Calculations on B2 ZrOs with DFT-r2SCAN yield an rms vibrational amplitude of zirconium along a single axis at T = 0 K of 0.032 Å and an rms vibrational amplitude of osmium along a single axis at T = 0 K of 0.027 Å.
With DFT-r2SCAN, we obtain for Hf5Si3 (space group P63/mcm, #193) an rms vibrational amplitude of hafnium along a single axis at T = 0 K of 0.029 Å and an rms vibrational amplitude of silicon along a single axis at T = 0 K of 0.046 Å.